| compound | space group | case | method | calculated E_gap [eV] |
|---|---|---|---|---|
| V10Mo | C2/m | (001) facet, d_slab = 5.6 Å | HSE | 0.00 |